At the DFT-r2SCAN level, a (10-11)-oriented surface of Au3CuY3CaSi4 [P-6m2] shows a specific surface energy of 1.32 J/m2.
At the DFT-r2SCAN level, a (01-13)-oriented surface of Al2CuLiO4 [P-3m1] shows a specific surface energy of 1.37 J/m2.
According to DFT-r2SCAN, the (210) surface of V2O5 [P4mm] has a specific surface energy of 0.61 J/m2.
At the DFT-r2SCAN level, a (100)-oriented surface of ZnMg2O3 [P4/mmm] shows a specific surface energy of 1.00 J/m2.
According to DFT-r2SCAN, the (210) surface of NaWO3 [Pm-3m] has a specific surface energy of 1.43 J/m2.
According to DFT-r2SCAN, a (101)-oriented surface of Cu2GeTe2S [Imm2] has a specific surface energy of 0.28 J/m2.
According to DFT-r2SCAN, a (101)-oriented surface of BeLa2B7 [Pmc21] has a specific surface energy of 2.06 J/m2.
According to DFT-r2SCAN, the (116) surface of CaPd4Al [I4/mmm] has a specific surface energy of 1.29 J/m2.
At the DFT-r2SCAN level, a (21-34)-oriented surface of IrLa7O12 [R-3] shows a specific surface energy of 1.02 J/m2.
At the DFT-r2SCAN level, the (0001) surface of FeV2N3 [P-6m2] shows a specific surface energy of 2.19 J/m2.
At the DFT-r2SCAN level, a (105)-oriented surface of ZnCu2Sr2O2Te2 [I4/mmm] (remark: may be polar) shows a specific surface energy of 0.66 J/m2.
According to r2SCAN+rVV10, a (11-20)-oriented surface of Al7P5Se3 [P3m1] has a specific surface energy of 0.95 J/m2.
According to DFT-r2SCAN, the (0001) surface of CsTi2TaS6 [P-6c2] has a specific surface energy of 0.23 J/m2.
According to DFT-r2SCAN, a (21-1)-oriented surface of Ti4HfN [C2/c] has a specific surface energy of 2.31 J/m2.
According to DFT-r2SCAN, the (021) surface of ScGa7N8 [Cm] has a specific surface energy of 1.72 J/m2.
According to DFT-r2SCAN, a (130)-oriented surface of Al6Ga8Sr12O32Te [I-4] has a specific surface energy of 0.99 J/m2.